{"compound": "EuIrIn4", "space_group": "Cmcm, No. 63", "method": "r2SCAN meta-GGA", "real part of the dielectric function at 633 nm": -4.6, "imaginary permittivity ε″ at 633 nm": 18}
{"compound": "TaRu2Zn", "space_group": "Fm-3m, No. 225", "method": "r2SCAN meta-GGA", "real part of the dielectric function at 633 nm": 17, "imaginary permittivity ε″ at 633 nm": 22}
{"compound": "EuGa2Al2", "space_group": "I4/mmm, No. 139", "method": "r2SCAN meta-GGA", "real part of the dielectric function at 633 nm": 7.7, "imaginary permittivity ε″ at 633 nm": 21}
{"compound": "Ni2CuAl", "space_group": "Cmmm", "method": "r2SCAN meta-GGA", "real part of the dielectric function at 633 nm": -7.5, "imaginary permittivity ε″ at 633 nm": 18}
{"compound": "CaScZrPt2", "space_group": "I-4m2, No. 119", "method": "r2SCAN meta-GGA", "real part of the dielectric function at 633 nm": 3.7, "imaginary permittivity ε″ at 633 nm": 13}
{"compound": "AgBi3", "space_group": "Imm2, No. 44", "method": "r²SCAN+rVV10", "real part of the dielectric function at 633 nm": -14, "imaginary permittivity ε″ at 633 nm": 24}
{"compound": "MoRh4Pt4", "space_group": "I4/mmm, No. 139", "method": "r2SCAN meta-GGA", "real part of the dielectric function at 633 nm": -26, "imaginary permittivity ε″ at 633 nm": 42}
{"compound": "Nb3Mo5", "space_group": "Im-3m, No. 229", "method": "r2SCAN meta-GGA", "real part of the dielectric function at 633 nm": -2.2, "imaginary permittivity ε″ at 633 nm": 25}
{"compound": "Fr3Ag2Br7", "space_group": "I4/mmm", "method": "r²SCAN+rVV10", "real part of the dielectric function at 633 nm": 0.24, "imaginary permittivity ε″ at 633 nm": 1.4}
{"compound": "SrZn3Sn3", "space_group": "R-3m, No. 166", "method": "r2SCAN meta-GGA", "real part of the dielectric function at 633 nm": -2.9, "imaginary permittivity ε″ at 633 nm": 22}
{"compound": "MgNi3Ge2", "space_group": "P6_3/mmc, No. 194", "method": "r2SCAN meta-GGA", "real part of the dielectric function at 633 nm": -3.5, "imaginary permittivity ε″ at 633 nm": 16}
{"compound": "YMnCoSi2", "space_group": "I-4m2, No. 119", "method": "r2SCAN meta-GGA", "real part of the dielectric function at 633 nm": 4.4, "imaginary permittivity ε″ at 633 nm": 15}